compound & symmetry & case & method & remark & result \\
\hline
YInTe₂ & No. 38 & - & DFT-PBEsol & - & calculated energy gap 0.0 eV \\
Ga2GeS & I-42d & - & DFT-PBEsol & doubtful & average electronic part of the relative permittivity 13.55; polarization-averaged long-wavelength refractive index 3.681 \\
Zr₂ZnAl₃ & No. 166 & - & DFT (LDA) & doubtful: it includes the strain energy of another functional's geometry & formation enthalpy -0.5 eV atom⁻¹ \\
Ga₃AlBP₅ & No. 44 & - & PET-MAD-S 1.6 (machine-learned potential) & - & lowest q = 0 optical phonon frequency ν_opt (minus sign if imaginary) 85.43 1/cm; average lattice thermal conductivity at 300 K 31.72 W/(m K); average lattice thermal conductivity of the isotopically pure crystal at 300 K 33.05 W/(m K) \\
TiMoAu & No. 129 & - & DFT-PBEsol & - & average volume per atom 16 Å³/atom \\
CaHgC₄N₄S₄ & No. 82 & - & DFT-PBEsol & - & effective mass of electrons 1.66 m0 \\
Y2Cu2GeSn & P3m1 & - & DFT-PBEsol & doubtful & ρ(300 K) 26 μΩ-cm \\
NiAs-type PtSn & P63/mmc & - & rVV10 & without LO-TO splitting & top zone-centre optical mode 170 1/cm \\
MgCdZn₄Te₆ & No. 156 & - & DFT-PBEsol & - & elastic modulus C13 27.35 GPa; elastic modulus C33 88.46 GPa; elastic modulus C44 14.66 GPa; ν_H 0.320; polycrystalline longitudinal sound velocity 3.591 km s⁻¹; aggregate shear-wave velocity V_S 1.846 km s⁻¹ \\
NiAu2CuSn2 & Immm & - & DFT-r2SCAN & - & average volume per atom 18 Å³/atom \\
SnGe3Se3Te & Pm & -2.4% biaxial strain in the (001) plane & r2SCAN+rVV10 & - & average volume per atom 25 Å³/atom \\
V6AlGe & Amm2 & - & DFT-r2SCAN & - & electronic DOS in a window of about ±0.2 eV centered on the Fermi energy 0.698 states/eV per atom \\